crystal, space group, system, functional, remark, result, measured
gold (Au), "Fm-3m, #225", +0.75% biaxial strain in the (111) plane, r²SCAN, doubtful: two programs disagree under PBEsol, reflectance at 589 nm 73.77 %; 589 nm refractive index 0.663; absorption index k at 589 nm 2.709; 193 nm refractive index 1.688, "unstrained Au (Fm-3m): refractive index = 0.2 (at 600 nm, interference layer reflectometry)"
Ca2TiBiO6, R3, on the lattice of Ca2SnBiO6, GGA-PBEsol, -, reflectance at 589 nm 11.80 %; 589 nm refractive index 1.864; absorption index k at 589 nm 0.501; 193 nm refractive index 1.765; absorption index k at 193 nm 1.289, -
anatase TiO2, I41/amd, -, GGA-PBEsol, doubtful: two programs disagree under PBEsol, reflectance at 589 nm 22.16 %; absorption index k at 193 nm 0.894, -
KAu₂PO₄, "I-42m, #121", -, GGA-PBEsol, -, reflectance at 589 nm 16.99 %; 589 nm refractive index 2.302; absorption index k at 589 nm 0.435; 193 nm refractive index 1.950; absorption index k at 193 nm 0.824, -
Ca₂VO₄, "I-42d, #122", no spin, GGA-PBEsol, -, reflectance at 589 nm 10.68 %; 589 nm refractive index 1.969; absorption index k at 589 nm 0.053; 193 nm refractive index 2.075; absorption index k at 193 nm 1.095, -
Si₂PN₃, "P2₁, #4", on the lattice of Ge2PN3, G0W0+BSE, -, reflectance at 589 nm 23.05 %; 589 nm refractive index 2.847, -
BZO (BaZrO₃), "I4/mcm, #140", -, G0W0+BSE, -, reflectance at 589 nm 14.39 %; 589 nm refractive index 2.223, -
ZrNbCN, Pmma, -0.5% biaxial strain in the (001) plane, r²SCAN, -, reflectance at 589 nm 43.02 %; 589 nm refractive index 2.381; absorption index k at 589 nm 2.299; 193 nm refractive index 2.384; absorption index k at 193 nm 2.281, -
YLuN₂, "P-3m1, #164", at 12 GPa, GGA-PBEsol, -, reflectance at 589 nm 29.20 %; 589 nm refractive index 2.817; 193 nm refractive index 2.421; absorption index k at 193 nm 1.104, -
V₂ReAl, "P4₂/mmc, #131", -, TM, -, reflectance at 589 nm 58.90 %; 589 nm refractive index 4.237; absorption index k at 589 nm 3.716; 193 nm refractive index 1.224; absorption index k at 193 nm 2.112, -
Ba₂La₂O₅, "P2₁/c, #14", -, HSE06+BSE, -, reflectance at 589 nm 12.29 %; 589 nm refractive index 2.080, -
Co₃Pt₂PdNi₂, "Pmmm, #47", "+2.4% uniaxial strain along [001], other dimensions held", GGA-PBEsol, -, reflectance at 589 nm 71.60 %; 589 nm refractive index 2.490; absorption index k at 589 nm 4.785; 193 nm refractive index 1.212; absorption index k at 193 nm 1.655, -
CsCuF₄, "P4/mmm, #123", -, GGA-PBEsol, doubtful: two programs disagree under PBEsol, reflectance at 589 nm 6.238 %; absorption index k at 589 nm 0.520, -
UAu₂Si₂, "I4/mmm, #139", -, r²SCAN, -, reflectance at 589 nm 51.99 %; 589 nm refractive index 3.540; absorption index k at 589 nm 2.980; 193 nm refractive index 1.808; absorption index k at 193 nm 2.084, -
Pb₃HgTe₄, "P4/mmm, #123", at 4 GPa, rMS-RPBEl, -, reflectance at 589 nm 66.26 %; 193 nm refractive index 1.450; absorption index k at 193 nm 1.664, -
NiGeOS, P4/nmm, -, rev-vdW-DF2, -, reflectance at 589 nm 37.31 %; 589 nm refractive index 2.064; absorption index k at 589 nm 1.944; 193 nm refractive index 1.906; absorption index k at 193 nm 0.964, -
NaGaTe₂, "P-4m2, #115", on the lattice of AgGaTe2, HSE, -, reflectance at 589 nm 21.69 %; 589 nm refractive index 2.728; absorption index k at 589 nm 0.190; 193 nm refractive index 2.559; absorption index k at 193 nm 1.983, -
TaWCo₆, "I4mm, #107", -, GAM, -, reflectance at 589 nm 65.65 %; 589 nm refractive index 4.355; absorption index k at 589 nm 4.694; 193 nm refractive index 0.977; absorption index k at 193 nm 2.371, -
ScPd₂Cd, "Fm-3m, #225", -, GGA-PBEsol, -, reflectance at 589 nm 39.26 %; 589 nm refractive index 2.233; absorption index k at 589 nm 2.062; 193 nm refractive index 1.061; absorption index k at 193 nm 1.835, -
Hf₃In₂, "R-3m, #166", at 0.5 GPa, GGA-PBEsol, -, reflectance at 589 nm 51.03 %; 589 nm refractive index 3.481; absorption index k at 589 nm 2.890; 193 nm refractive index 1.311; absorption index k at 193 nm 2.252, -
2H-tungsten telluride, "P6₃/mmc, #194", -0.75% uniaxial strain along [11-20], HLE17, -, reflectance at 589 nm 44.27 %; 589 nm refractive index 4.313; absorption index k at 589 nm 1.653; 193 nm refractive index 1.475; absorption index k at 193 nm 1.737, -
CaLaPt₂Ni₆B₂, "P6/mmm, #191", +2% biaxial strain in the (0001) plane, GGA-PBEsol, -, reflectance at 589 nm 57.83 %; 589 nm refractive index 3.402; absorption index k at 589 nm 3.590; 193 nm refractive index 1.393; absorption index k at 193 nm 1.743, -
CaIrPd, Imma, on the lattice of CaIrNi, GGA-PBEsol, -, reflectance at 589 nm 65.68 %; 589 nm refractive index 2.519; absorption index k at 589 nm 4.120; 193 nm refractive index 1.264; absorption index k at 193 nm 1.574, -
copper(II) oxide (CuO), "R3m, #160", -, r²SCAN, -, reflectance at 589 nm 39.89 %; 589 nm refractive index 1.069; absorption index k at 589 nm 1.683; 193 nm refractive index 1.544; absorption index k at 193 nm 0.456, "CuO (tenorite, C2/c): refractive index = 2.63 (at 589 nm, single value given for biaxial crystal)"
Pb₂Hf₂ZrO₈, "C2/m, #12", -, HSE06+BSE, -, reflectance at 589 nm 15.97 %; 589 nm refractive index 2.331, -
TaZrAl₄, "F-43m, #216", -, GGA-PBEsol, -, reflectance at 589 nm 52.51 %; 589 nm refractive index 3.973; absorption index k at 589 nm 2.955; 193 nm refractive index 1.374; absorption index k at 193 nm 2.617, -
SrCa3O12, C2, -, r²SCAN, -, reflectance at 589 nm 8.399 %; 589 nm refractive index 1.816; absorption index k at 589 nm 0.000; 193 nm refractive index 1.732; absorption index k at 193 nm 0.320, -
B2 TiRu, "Pm-3m, #221", -1.5% uniaxial strain along [111], GGA-PBEsol, -, reflectance at 589 nm 61.20 %; absorption index k at 589 nm 3.738; 193 nm refractive index 0.859, -
Cu₂CdSiSe₄, "I-42m, #121", -, vdW-DF2, -, reflectance at 589 nm 27.94 %; 589 nm refractive index 2.937; absorption index k at 589 nm 0.896; 193 nm refractive index 1.786; absorption index k at 193 nm 1.982, -
V₅Ru₄Pt, "P4/mmm, #123", on the lattice of V5Ru4Co, r²SCAN, -, reflectance at 589 nm 58.14 %; 589 nm refractive index 3.833; absorption index k at 589 nm 3.643; 193 nm refractive index 1.026; absorption index k at 193 nm 2.873, -
manganese(II) selenide (MnSe), "P-3m1, #164", +2% biaxial strain in the (0001) plane, HSE06+BSE, -, reflectance at 589 nm 21.59 %; 589 nm refractive index 2.736, "unstrained MnSe (cubic, Fm-3m): refractive index = 2.697"
Zr₂TiSe₃Te₃, "P3m1, #156", -, r²SCAN, -, reflectance at 589 nm 35.06 %; 589 nm refractive index 3.109; absorption index k at 589 nm 1.505; 193 nm refractive index 1.603; absorption index k at 193 nm 1.569, -